First-principles data

clean ($\bar{1}$11) face of HfO$_2$ in the monoclinic phase, surface Hf atom (bonded to 6 O and H; 1.1 Å below the adsorbate-free surface's top heavy atom) beside intact adsorbed B2H6, 0.76 nm⁻² coverage by r2SCAN+rVV10 (remark: at best metastable, as a reacted form is lower) -> Hf-O bond length (min) 2.02 Å, longest Hf-O bond distance 2.24 Å, d(Hf–H) 2.32 Å
α-cristobalite SiO2(101) with 4.9 single silanols per nm², Hf atom (in C2H5Cl2HfO2; bonded to 2 O and 2 Cl, and to 2 O of the surface) of the adsorbed product of the step O-HfCl3* + glycol → O-HfCl2(OCH2CH2OH)* + HCl (earlier: HfCl4 binds at O-H and loses Cl as HCl), coverage 0.61 per nm² by r2SCAN+rVV10 (remark: the product may have lower forms) -> Hf-O bond length (min) 1.98 Å, longest Hf-O bond distance 2.32 Å, Hf-Cl bond length (min) 2.36 Å, longest Hf-Cl bond distance 2.45 Å, shortest Hf–O bond length to the surface 1.94 Å, maximum bond length r$_{max}$(Hf–O_surf) 2.35 Å